Calculated properties

Within HSE06 ΔSCF on r2SCAN geometries, an In atom (neighbours O at 2.05, 2.11, 2.15, 2.17 and 2.20 Å; nearest metal Zn at 3.01 Å; 2.26 Å from the defect) at an O vacancy (charge +2; the missing O was bonded to 2 In, 1 Ga and 1 Zn; nearest metals In at 2.3 Å, In at 2.3 Å, Zn at 2.5 Å, Ga at 2.9 Å and Ga at 3.2 Å) in InGaZnO4 in the amorphous phase (remark: not checked against measurements; a learned potential made the glass; without the cell's charged background, about 0.2 eV higher per unit of positive charge) is found to have a core-level In 3d binding-energy shift (relative to its element's mean in the defect-free film) of 0.51 eV.
Within PBEsol ΔSCF on r2SCAN geometries, W on the In site (W_{In}) in cubic indium oxide (charge +3, on the In site with 6 O at 2.13 to 2.23 Å, atom: In with 6 O at 2.13 to 2.40 Å, 3.4 Å from the defect) (remark: such values missed their lab check, which had only other elements) is found to have a core-level In 3d binding-energy shift (relative to the same site in the perfect crystal) of 1.16 eV and a core-level In 3d binding-energy shift (relative to the mean over In's sites in the perfect crystal) of 1.13 eV.
The nearest metal to an H on metal at interstitial H (charge -1) in non-crystalline In–Ga–Zn oxide with [In]:[Ga]:[Zn] = 3:1:2 was studied in LAK ΔSCF on r2SCAN geometries (remark: not checked against measurements; a learned potential made the glass; without the cell's charged background, about 0.2 eV higher per unit of positive charge; some sites include a lasting rearrangement of the glass; most sites probably have a lower form), where its core-level In 3d binding-energy shift (relative to its element's mean in the defect-free film, mean over 8 sites where that is In) equals -0.08 eV, its core-level In 3d binding-energy shift (relative to its element's mean in the defect-free film, lowest of 8 sites where that is In) equals -0.46 eV, its core-level In 3d binding-energy shift (relative to its element's mean in the defect-free film, highest of 8 sites where that is In) equals 0.21 eV, its core-level In 3d binding-energy shift (relative to its element's mean in the defect-free film, mean over the 3 sites where it's bonded to 4 O and 1 H) equals 0.05 eV and its core-level In 3d binding-energy shift (relative to its element's mean in the defect-free film, mean over the 5 sites where it's bonded to 5 O and 1 H) equals -0.16 eV.
The metal atom (of those within 4 Å) whose 1s level changes most at an O vacancy (charge +2) in non-crystalline In–Ga–Zn oxide with [In]:[Ga]:[Zn] = 4:2:3 was studied in LAK ΔSCF on r2SCAN geometries (remark: not checked against measurements; a learned potential made the glass; without the cell's charged background, about 0.2 eV higher per unit of positive charge; some sites include a lasting rearrangement of the glass), where its core-level In 3d binding-energy shift (relative to its element's mean in the defect-free film, mean over 8 sites where that is In) equals 0.54 eV, its core-level In 3d binding-energy shift (relative to its element's mean in the defect-free film, lowest of 8 sites where that is In) equals 0.35 eV, its core-level In 3d binding-energy shift (relative to its element's mean in the defect-free film, highest of 8 sites where that is In) equals 0.72 eV, its core-level In 3d binding-energy shift (relative to its element's mean in the defect-free film, mean over the 3 sites where it's bonded to 4 O) equals 0.62 eV and its core-level In 3d binding-energy shift (relative to its element's mean in the defect-free film, mean over the 5 sites where it's bonded to 5 O) equals 0.49 eV.
An In atom (neighbours O at 2.04, 2.07, 2.10 and 2.31 Å; H at 1.89 Å; nearest metal In at 3.19 Å; 1.89 Å from the defect) at an O vacancy holding two H (charge 0; as two H on metals; the missing O was bonded to 2 In, 1 Ga and 1 Zn; nearest metals Ga at 2.2 Å, Zn at 2.2 Å, In at 2.2 Å, In at 2.3 Å and In at 3.6 Å) in amorphous In-Ga-Zn oxide (In:Ga:Zn = 10:1:1) was studied in r2SCAN ΔSCF (remark: not checked against measurements; a learned potential made the glass), where its core-level In 3d binding-energy shift (relative to its element's mean in the defect-free film) equals -0.23 eV.
Within HSE06 ΔSCF on r2SCAN geometries, an In atom (with a share of the trapped electrons; neighbours O at 2.19, 2.20, 2.25, 2.27 and 2.29 Å; nearest metal In at 3.04 Å; 1.97 Å from the defect) at an O vacancy (charge 0; the missing O was bonded to 3 In; nearest metals In at 1.7 Å, In at 2.0 Å, In at 2.1 Å, In at 3.7 Å and In at 3.7 Å) in a-InGaO (In:Ga = 3:1) (remark: not checked against measurements; a learned potential made the glass; the structure isn't a minimum in HSE06; it may ionize in a larger cell) is found to have a core-level In 3d binding-energy shift (relative to its element's mean in the defect-free film) of -0.42 eV.
A metal with a share of the trapped electrons at an O vacancy (charge 0) in amorphous In-Ga-Zn oxide (In:Ga:Zn = 5:1:3) was studied in LAK ΔSCF on r2SCAN geometries (remark: not checked against measurements; a learned potential made the glass; some sites may ionize in a larger cell; some sites aren't minima in HSE06), where its core-level In 3d binding-energy shift (relative to its element's mean in the defect-free film, mean over 16 sites where that is In) equals -0.29 eV, its core-level In 3d binding-energy shift (relative to its element's mean in the defect-free film, lowest of 16 sites where that is In) equals -0.74 eV, its core-level In 3d binding-energy shift (relative to its element's mean in the defect-free film, highest of 16 sites where that is In) equals 0.16 eV, its scatter (1σ) of the core-level In 3d binding-energy shift (over 16 sites where that is In) equals 0.27 eV, its core-level In 3d binding-energy shift (relative to its element's mean in the defect-free film, mean over the 4 sites where it's bonded to 3 O) equals -0.10 eV and its core-level In 3d binding-energy shift (relative to its element's mean in the defect-free film, mean over the 6 sites where it's bonded to 4 O) equals -0.29 eV.